formula, space group, case, functional, substitutional energy [eV]
PtPdGeSi, No. 11, "Sb(Ge), 1 in 8", PET-OMAD-S (machine-learned potential), 0.67
Sn4Ge2Se3Te3, No. 6, "Au(Ge) (next to 1 Se and 5 Te), 1 in 4", PET-OMat-S (machine-learned potential), 0.36